With HSE, we obtain for a pair made of a substitutional La impurity at the Hf site and the O vacancy in monoclinic HfO2 (charge +2, spin 1/2, on the O site with 3 Hf at a mean 2.08 Å, about C1 symmetry, nucleus: Hf with 6 O at 1.98 to 2.13 Å, 2.13 Å from the atom with the most spin) a local spin population from Voronoi analysis of -0.023 electrons, a spin-up minus spin-down s occupation in the atom's PAW sphere of -0.001 electrons, an integrated p spin density inside the atomic PAW sphere of -0.001 electrons and an integrated d spin density inside the atomic PAW sphere of -0.023 electrons.

With ωB97M-V//ωB97X-D3(BJ), we obtain for gaseous SiEt(OMe)2 (name: ethyldimethoxosilicon) a Si 3p character of the vertically ionized orbital of 43 %, an O 2p character of the vertically ionized orbital of 18 %, a Si 3s character of the vertically ionized orbital of 18 %, a C 2p character of the vertically ionized orbital of 11 %, a contribution from outside the free atoms' occupied shells to the orbital emptied by vertical ionisation of 5 % and an rms radius of the hole orbital for vertical ionization of 1.8 Å.

With DD-r²SCAN, we obtain for a B interstitial defect in diamond cubic Si (total magnetic moment 0 μB for q = +1 and 1 μB for q = 0) (remark: one charge is never the lowest (negative U); such values missed their lab check) a Franck–Condon relaxation energy in charge state +1 after a vertical transition from charge state 0 of 0.69 eV, a Huang–Rhys factor in charge state +1, starting from the geometry of charge state 0 of 24, an effective vibrational energy ħΩ of the charge +1 state along the +1/0 configuration coordinate of 29 meV, an effective vibrational energy ħΩ of the charge 0 state along the +1/0 configuration coordinate of 22 meV and a PL FWHM (0 K, hole capture, initial charge 0) of 0.16 eV.

Calculations on a substitutional P impurity at the Al site in 2H-AlN (defect charge -2, P in a relaxed off-site position, scattering by free carriers excluded, 1e20 defects per cm³) with PBEsol (partly with r²SCAN force constants) + T-matrix and Boltzmann transport (remark: the same calculation in r2SCAN missed its lab check on dopants that give free carriers; the defect's scattering is probably a little low) yield an avg. phonon-defect relaxation rate 1/τ_def (f = 2 THz) of 20 ns⁻¹, an avg. phonon-defect relaxation rate 1/τ_def (f = 3 THz) of 230 ns⁻¹, an avg. phonon-defect relaxation rate 1/τ_def (f = 4 THz) of 62 ns⁻¹, an avg. phonon-defect relaxation rate 1/τ_def (f = 6 THz) of 200 ns⁻¹, an avg. phonon-defect relaxation rate 1/τ_def (f = 8 THz) of 200 ns⁻¹ and an avg. phonon-defect relaxation rate 1/τ_def (f = 12 THz) of 160 ns⁻¹.

With transition-state theory on optB88-vdW//r²SCAN+rVV10, we obtain for isopropoxodimethylaluminium adsorbed on bare TiN(100) (1.16 nm² cell, gas at 10 Pa) (remark: not checked against measurements) a lg θeq for molecular adsorption at 250 °C, with no reactions considered of 0.0.

With GGA-PBEsol, we obtain for the Σ73 (830)[001] symmetric tilt grain boundary in fcc Cu (remark: not checked against measurements) a W_sep (work of separation) of 2.92 J/m².

With r²SCAN, we obtain for an O atom (bonded to 2 In, 1 Ga and 1 Zn; 2.49 Å from the defect) at interstitial H (charge -1; as a hydroxyl; nearest metals Ga at 2.4 Å, Zn at 2.6 Å, Ga at 2.6 Å, Ga at 2.6 Å and In at 2.9 Å) in a-In–Ga–Zn–O with cation ratio In:Ga:Zn = 2:1:1 (remark: not checked against measurements; a learned potential made the glass; the structure isn't a minimum in HSE06; metals trap two of the electrons, and in HSE06 such forms are almost never as stable as charge +1; includes a lasting rearrangement of the glass; without the cell's charged background, about 0.2 eV higher per unit of positive charge; with the core hole its sign may differ) an initial-state oxygen 1s core-electron binding energy minus its mean value in the film without defects of 0.48 eV and a ΔEB(O 1s, initial state) with respect to the same site in the defect-free cell of -0.36 eV.

Calculations on a Ga dangling bond (backed by two As and one O) with added Cl near the interface of Al2O3 on Ga-terminated GaAs(001) (depth 0.5 Å in GaAs from interface 2, between its lower cation-terminated (001) face and Al2O3) with HISS (remark: one site in one model; the site was built around H, so may be tight; a lower structure may be missing; not checked against measurements) yield a chlorine binding energy (positive when bound, relative to the free atom) for a charge-conserving reaction at q = 0 of 3.77 eV, a chlorine binding energy referenced to the free atom (Fermi energy at the GaAs valence-band maximum, positive if favourable) of 2.73 eV, an energy gain on capture of a neutral Cl atom from vacuum (Fermi level at the centre of the GaAs gap, positive if exothermic) of 3.54 eV and a binding energy with respect to free atomic chlorine for a Fermi level at the GaAs conduction-band edge (positive means favourable) of 3.50 eV.

Calculations on interstitial H in amorphous In-Ga oxide (In:Ga = 1:1) (charge -1, as a hydroxyl whose O is bonded to Ga at 2.09 Å, In at 2.40 Å, In at 2.40 Å, with the next O 2.25 Å from H) with r²SCAN (remark: a learned potential made the glass; this method's wavenumbers just missed their lab check) yield an O-H stretching mode frequency (harmonic) of 3630 1/cm, an interatomic distance of the O–H bond of 0.973 Å and a Bader atomic charge of H of 0.58 e.

With B3LYP-D4/C-PCM, we obtain for the intermediate in the aqueous cleavage of the Si-As bond of SiH2(OH)-AsH2 (a cluster model of arsenic-doped silicon) by water (3 further explicit waters, in pure water, direct path with no adduct; at this point: with the bond broken and a new group on the center) a length of the Si–As bond to the leaving group of 4.341 Å.

Calculations on an N atom (bonded to 2 C and Si, and to Mo of the surface) of intact adsorbed SiMe3(NEt2) on bare Mo(110) (coverage 0.89 per nm²) with PBEsol ΔSCF on r²SCAN+rVV10 geometries (remark: not checked against measurements) yield a core-level N 1s binding-energy shift (relative to N bonded to 2 C and Si in gaseous SiMe3(NEt2), after adding the adsorbate-free surface's work function) of 0.60 eV.

Calculations on a C atom (in C2H6ClSi; bonded to 3 H and Si) of reacted SiMe2Cl2 (split into C2H6ClSi (on Ru) and Cl (on Ru)) on clean Ru(0001) (surface coverage 0.99 nm⁻²) with PBEsol ΔSCF on r²SCAN+rVV10 geometries (remark: not checked against measurements; other products may be lower) yield a core-level C 1s binding-energy shift (relative to C bonded to 3 H and Si in gaseous SiMe2Cl2, after adding the adsorbate-free surface's work function) of -1.60 eV.